Computed values

We ran r2SCAN meta-GGA on an ultrathin sheet of CdPSe3 (biaxially strained in plane by +2%) (remark: doubtful) and found that its ionization energy is 6.02 eV.
When Mg2CdZnO4 (R3m) (under 1.5 GPa pressure) is calculated with PET-OMat-S (machine-learned potential), the volume is 10.7 Å³/atom.
When CoAsO3 (R3c) is calculated with DFT (PBEsol), the density of states within about 0.2 eV of the Fermi level is 0.246 states/eV per atom.
When CdMg3S3Te (P3m1) (+2% (0001) biaxial strain, out-of-plane dimension fixed) is calculated with DFT (PBEsol), the hole mass (harmonic mean over directions) is 0.468 m_e, the energy relative to the unstrained cell is 6.833 meV/atom and the mean in-plane stress, positive in tension is 2.164 GPa.
When Ca2SSe (P-6m2) is calculated with HSE06 hybrid DFT, the calculated band gap is 3.63 eV.
We ran EAM (force field) on Fe2Co3Pd3 (P4mm) and found that its volume is 12.7 Å³/atom.
In experiments on SnO2 (cassiterite, P42/mnm), the density is 6.99 g/cm³ (gem-quality mineral). We ran DFT (PBE) on SnO2 (C2221) and found that its density is 3.546 g/cm³, its mean distance to the nearest neighbour is 1.951 Å, its lattice constant a is 5.743 Å, its lattice constant b is 10.05 Å, its lattice constant c is 9.785 Å and its mean distance from the Sn site to its 4 nearest neighbours is 1.960 Å.
When ZrWMo2S8 (Pmm2) ([100] axis strained uniaxially by +2%) is calculated with PBE+D3(BJ), the longest distance from S to its first shell of neighbours is 2.557 Å and the mean transverse strain is -0.388 %.